Simulation summary

crystal & space group & system & method & result \\
\hline
Re2Te3S & - & sheet & DFT-PBEsol & mean distance to the closest neighbouring atom 2.517 Å; vertical height h between the lowest and highest atoms 3.716 Å; unit-cell edge length a 3.224 Å; cell parameter along the b axis 6.133 Å; average of the 6 shortest interatomic distances from the Re site 2.633 Å \\
LaScGe & #139 & on the lattice of LaScSb & DFT-PBEsol & mean distance to the closest neighbouring atom 3.078 Å; average of the 9 shortest interatomic distances from the Ge site 3.168 Å \\